Computed values

- clean Pt(111), one impact of a neutral 6.8 eV Xe atom, 45° off-normal incidence, aimed along a line 1.53 Å from one top-layer Pt atom and 1.54 Å from another, substrate temperature 0 K, depths relative to the highest substrate atom, negative above it: r²SCAN molecular dynamics (remark: one trajectory, not a mean) projectile dNN (t = 1.3 fs) 4.46 angstrom, projectile dNN (t = 24 fs) 4.01 angstrom, projectile dNN (t = 44.4 fs) 3.68 angstrom, projectile dNN (t = 64.9 fs) 3.28 angstrom, projectile dNN (t = 85.6 fs) 2.73 angstrom, projectile dNN (t = 107.6 fs) 2.29 angstrom
- Si(100)-(2×1) surface with all dimers doubly occupied by Br (one per dimer atom), one impact of a neutral 5 eV H atom, incident along the normal, aimed at a point 0.1 Å from the highest Si atom, on a line that passes 0.77 Å from Br 2.1 Å above the top and 0.10 Å from Si at the top, slab at 0 K, depths below the host's highest atom, negative above it: r²SCAN molecular dynamics (remark: one trajectory, not a mean) projectile dNN (t = 143.3 fs) 1.28 angstrom
- clean W(100), one impact of a neutral 15 eV He atom, perpendicular impact on a slab at 0 K, lateral offsets of 1.18 and 1.79 Å from two uppermost W atoms, depth positive below the highest host atom and negative above: r²SCAN molecular dynamics (remark: one trajectory, not a mean) projectile dNN (t = 13.7 fs) 1.49 angstrom, projectile dNN (t = 17.1 fs) 1.44 angstrom, projectile dNN (t = 27.6 fs) 1.66 angstrom, projectile dNN (t = 36.9 fs) 1.48 angstrom, projectile dNN (t = 42.3 fs) 2.14 angstrom, projectile dNN (t = 49.9 fs) 3.85 angstrom
- bare monoclinic HfO2(-111), one impact of a neutral 25 eV He atom, incident along the normal, aimed at a point 0.1 Å from the highest Hf atom, on a line that passes 1.69 Å from O at the top and 0.10 Å from Hf 0.9 Å below the top, slab at 0 K, depths below the host's highest atom, negative above it: r²SCAN molecular dynamics (remark: one trajectory, not a mean) projectile dNN (t = 13.4 fs) 2.19 angstrom, projectile dNN (t = 15.4 fs) 2.65 angstrom, projectile dNN (t = 17.3 fs) 3.18 angstrom